DFT results

| compound | case | functional | remark | result |
|---|---|---|---|---|
| freestanding (001)-oriented ZrO2 thin film 6 cation layers thick, cut from the ferroelectric orthorhombic Pca2_1 phase | c-axis polarization, 1×2 cell (53 Å²) containing 1 O vacancy and 1 Mg in place of Zr, the dopants in the outermost cation plane on the P+ side, with 2 OH⁻ adsorbed on P+ and 2 H⁺ on P− | one-shot HSE06 on r2SCAN+rVV10 orbitals and geometries | not checked against measurements; the doped film is only metastable; includes a lasting rearrangement of the host; sensitive to the arrangement of H; the k-mesh can miss a band edge | ionisation potential at the positive polar surface 6.91 eV; ionisation energy at the polarisation's negative face 6.22 eV; Eea (positively polarised face) 2.16 eV; electron affinity E_vac − EC on the side with negative bound polarization charge 1.48 eV; calculated VBM–CBM gap (counting any surface states) 4.74 eV |
| vacuum-separated ZrO2 (001) slab containing 6 cation layers and constructed from the monoclinic structure (space group P21/c) | 2×1 cell, bare, 1 Y_Zr + 1 H_i per 54 Å² cell, dopants in the second cation layer | one-shot HSE06 on r2SCAN+rVV10 orbitals and geometries | not checked against measurements; the k-mesh can miss a band edge | vacuum level on the side nearer the dopants minus the valence band edge energy 8.57 eV; E_vac − E_VBM at the far surface 8.87 eV; dopant-side electron affinity 3.10 eV; electron affinity χ on the far side of the film 3.40 eV; calculated VBM–CBM gap (counting any surface states) 5.47 eV |
| freestanding (112)-oriented tetragonal HfO2 (P42/nmc) thin film with a thickness of 8 cation layers | indexed with a = 3.6 Å, b = 3.6 Å, c = 5.2 Å, 1 × (3 O → 2 N) per face per 36 Å² cell | one-shot HSE06 on r2SCAN+rVV10 orbitals and geometries | this method missed its lab check; it may have no barrier to the lower form; only metastable; the k-mesh can miss a band edge | mean bulk-based ionization potential (IP) of the top and bottom surfaces 7.03 eV |
| a free-standing (101) film of 3 cation layers cut from tetragonal (P42/nmc) Hf0.5Zr0.5O2 | indexed on a 3.6 × 3.6 × 5.2 Å cell, Hf and Zr in alternate planes, in-plane lattice relaxed, with areas as cut, bare | one-shot HSE06 on r2SCAN+rVV10 orbitals and geometries | this method missed its lab check; the k-mesh can miss a band edge | IE from the bulk valence band edge (higher-E_vac face) 8.30 eV; ionisation energy from the bulk band edge (face with the lower vacuum level) 8.27 eV |
| 6-cation-layer CeO2(100) slab (fluorite, Fm-3m) in vacuum | with 1 × (3 O → 2 N) substitution on each surface per 29 Å² cell | r2SCAN+rVV10 | the same calculation in HSE06 missed its lab check; the k-mesh can miss a band edge | mean bulk-based ionization potential (IP) of the top and bottom surfaces 5.60 eV |
| a free-standing (11-20) film of 9 cation layers cut from hexagonal (P-3m1) La2O3 | indexed on a 3.9 × 3.9 × 6.1 Å cell, bare | HSE06 on r2SCAN+rVV10 geometries | this method missed its lab check; the k-mesh can miss a band edge | mean bulk-based ionization potential (IP) of the top and bottom surfaces 4.94 eV |
| a free-standing (100) film of 8 cation layers cut from rock salt (Fm-3m) ZnO | 2×2 cell, with 4 H2O taken up on each face per 36 Å² cell | r2SCAN+rVV10 | the same calculation in HSE06 missed its lab check; sensitive to the arrangement of H; the k-mesh can miss a band edge | mean bulk-based ionization potential (IP) of the top and bottom surfaces 5.83 eV |